Simulation summary

Crystal; Symmetry; Case; Functional; Result
Cs-I; -; -; optB88-vdW; "electronic density of states near the Fermi level (within about 0.2 eV) 1.308 states/eV per atom; ⟨vF⟩ 5.447 10⁵ m/s"
V3Bi3N8; Pm; -; PBE; formation energy from the elements 0.02 eV/atom
BiZrBaNaO6; F-43m; +2.4% (001) biaxial strain; LDA; "energy relative to the unstrained structure 16.35 meV per atom; mean in-plane stress (negative in compression) 7.665 GPa"
Pb2HfTaO6; P4/mmm; -0.5% biaxial strain in the (001) plane; PBEsol; "electronic density of states near the Fermi level (within about 0.2 eV) 0.327 states/eV per atom; energy relative to the unstrained structure 1.051 meV per atom; mean in-plane stress (negative in compression) -2.096 GPa"